{"compound": "ordered AlP0.6Sb0.4", "space_group": "R3m, rhombohedral", "method": "HSE06", "calculated smallest direct gap [eV]": 1.317}
{"compound": "ordered Cd0.8Hg0.2S0.4Se0.6", "space_group": "R3m, rhombohedral", "method": "AM05", "volume [Å³/atom]": 27.4}
{"compound": "BHf2Ru6", "space_group": "Fm-3m, cubic", "system": "on the lattice of Nb2Ru6B", "method": "PBEsol", "electron-phonon coupling constant λ": 0.936, "electrons' mean free path at 300 K [nm]": 3.140}
{"compound": "Co5Ru", "space_group": "P-62m, hexagonal", "method": "r²SCAN", "net magnetic moment [μB/atom]": 1.68}